Simulation summary

Q: What does PBEsol give for Cd4SnSe5 (cadmium tin selenide) [I4/mmm, #139]?
A: The single-crystal elastic constant C33 is 128.3 GPa, the single-crystal elastic constant C44 is 24.96 GPa, the Poisson's ratio (Voigt–Reuss–Hill average) is 0.309, the polycrystalline longitudinal sound velocity is 3.913 km/s, the v_t (polycrystal) is 2.056 km/s and the θ_D from elastic constants is 240.7 K.

Q: What does PBEsol give for Sc2Au3In [P-3m1]?
A: The single-crystal elastic constant C33 is 173.4 GPa, the single-crystal elastic constant C44 is 25.71 GPa, the Poisson's ratio (Voigt–Reuss–Hill average) is 0.373, the polycrystalline longitudinal sound velocity is 3.649 km/s, the v_t (polycrystal) is 1.641 km/s and the θ_D from elastic constants is 207.1 K.

Task: estimate the PBEsol result for La3Ni2N3P2 [I4/mmm, #139].
Answer: single-crystal elastic constant C33 337.4 GPa, single-crystal elastic constant C44 82.48 GPa, Poisson's ratio (Voigt–Reuss–Hill average) 0.272, polycrystalline longitudinal sound velocity 6.199 km/s, v_t (polycrystal) 3.469 km/s and θ_D from elastic constants 465.2 K

Q: What does PBEsol give for Cs2YbBr4 (cesium ytterbium bromide) [I4/mmm, #139]?
A: The single-crystal elastic constant C33 is 33.51 GPa, the single-crystal elastic constant C44 is 3.71 GPa, the Γ-point frequency of the computational cell's topmost phonon branch is 172.6 cm^-1, the Poisson's ratio (Voigt–Reuss–Hill average) is 0.310, the polycrystalline longitudinal sound velocity is 2.468 km/s and the v_t (polycrystal) is 1.295 km/s.

Task: estimate the PBEsol result for Ta5Ga2C3 (tantalum gallium carbide) [R-3m, #166].
Answer: single-crystal elastic constant C33 358.8 GPa, single-crystal elastic constant C44 166.3 GPa and Poisson's ratio (Voigt–Reuss–Hill average) 0.242

Q: What does r²SCAN give for Sr2RhAgN (strontium rhodium silver nitride) [P4/mmm, #123]?
A: The single-crystal elastic constant C33 is 275.6 GPa, the single-crystal elastic constant C44 is 24.51 GPa, the Poisson's ratio (Voigt–Reuss–Hill average) is 0.282, the polycrystalline longitudinal sound velocity is 4.410 km/s, the v_t (polycrystal) is 2.432 km/s and the θ_D from elastic constants is 287.0 K.

Task: estimate the PBEsol result for intermetallic Hf3Mn2Pd [P4/mmm, #123].
Answer: single-crystal elastic constant C33 288.5 GPa, single-crystal elastic constant C44 46.81 GPa, Poisson's ratio (Voigt–Reuss–Hill average) 0.333, polycrystalline longitudinal sound velocity 4.496 km/s, v_t (polycrystal) 2.250 km/s and θ_D from elastic constants 298.5 K

Q: What does PBEsol give for intermetallic Ti2Co2Cu [P4/mbm, #127]?
A: The single-crystal elastic constant C33 is 255.5 GPa, the single-crystal elastic constant C44 is 70.01 GPa, the Poisson's ratio (Voigt–Reuss–Hill average) is 0.338, the polycrystalline longitudinal sound velocity is 6.036 km/s, the v_t (polycrystal) is 2.986 km/s and the θ_D from elastic constants is 427.3 K.

Q: What does PBEsol give for HfNbTi3C5 (hafnium niobium titanium carbide) [I4mm, #107]?
A: The single-crystal elastic constant C33 is 576.1 GPa, the single-crystal elastic constant C44 is 182.5 GPa, the Poisson's ratio (Voigt–Reuss–Hill average) is 0.206, the polycrystalline longitudinal sound velocity is 8.493 km/s, the v_t (polycrystal) is 5.168 km/s and the θ_D from elastic constants is 772.6 K.

Q: What does PBEsol give for intermetallic Sc2HfIn3 [P4/mmm, #123]?
A: The single-crystal elastic constant C33 is 123.6 GPa, the single-crystal elastic constant C44 is 69.12 GPa, the Poisson's ratio (Voigt–Reuss–Hill average) is 0.264, the polycrystalline longitudinal sound velocity is 4.295 km/s, the v_t (polycrystal) is 2.432 km/s and the θ_D from elastic constants is 290.7 K.

Q: What does PBEsol give for Ti2TaGe2 (titanium tantalum germanide) [P4/mbm, #127]?
A: The single-crystal elastic constant C33 is 230.7 GPa, the single-crystal elastic constant C44 is 115.7 GPa, the Poisson's ratio (Voigt–Reuss–Hill average) is 0.241, the polycrystalline longitudinal sound velocity is 5.835 km/s, the v_t (polycrystal) is 3.410 km/s and the θ_D from elastic constants is 449.7 K.

Q: What does r²SCAN give for SrZnGe (strontium zinc germanide) [P-6m2, #187]?
A: The single-crystal elastic constant C33 is 90.87 GPa, the single-crystal elastic constant C44 is 28.32 GPa, the Poisson's ratio (Voigt–Reuss–Hill average) is 0.205, the polycrystalline longitudinal sound velocity is 4.479 km/s, the v_t (polycrystal) is 2.728 km/s and the θ_D from elastic constants is 308.2 K.

Task: estimate the HSE06 result for intermetallic Zr2PdGa [P4/mmm, #123].
Answer: single-crystal elastic constant C33 188.6 GPa, single-crystal elastic constant C44 66.62 GPa and Poisson's ratio (Voigt–Reuss–Hill average) 0.371

Q: What does HSE06 give for Ba3Sc2ZrO9 (barium scandium zirconium oxide) [P-3m1, #164]?
A: The single-crystal elastic constant C33 is 221.7 GPa, the single-crystal elastic constant C44 is 78.37 GPa and the Poisson's ratio (Voigt–Reuss–Hill average) is 0.281.

Task: estimate the HSEsol result for Na3LiB4C4 [P-6m2, #187].
Answer: single-crystal elastic constant C33 227.7 GPa, single-crystal elastic constant C44 45.37 GPa, Γ-point frequency of the computational cell's topmost phonon branch 1144 cm^-1 and Poisson's ratio (Voigt–Reuss–Hill average) 0.192

Q: What does HSE06 give for CsKMg2Sb2 (cesium potassium magnesium antimonide) [P4mm, #99]?
A: The single-crystal elastic constant C33 is 18.80 GPa, the single-crystal elastic constant C44 is 7.87 GPa, the Poisson's ratio (Voigt–Reuss–Hill average) is 0.226, the polycrystalline longitudinal sound velocity is 3.024 km/s, the v_t (polycrystal) is 1.800 km/s and the θ_D from elastic constants is 181.2 K.